OH/H-terminated Si(100)-(2×1), one OH and one H per dimer with the OH all on one side of the row, with 3.4 OH per nm² replaced by Cl, removal of one surface atom as SiCl2(g), 1.18 nm² cell by HSE06//r2SCAN+rVV10 (remark: not checked against measurements; an upper bound) => removal energy (at the easiest site found, with any ligands taken from the surface) 5.36 eV